Computed values

Task: estimate the r2SCAN+rVV10 result for In<sub>2</sub>SnGeO<sub>7</sub> (Cm) (remark: doubtful: it includes the strain energy of another functional's geometry).
Answer: ΔE<sub>mix</sub> vs. C2/m In<sub>2</sub>Ge<sub>2</sub>O<sub>7</sub> and C2/m In<sub>2</sub>Sn<sub>2</sub>O<sub>7</sub> -9.420 meV atom⁻¹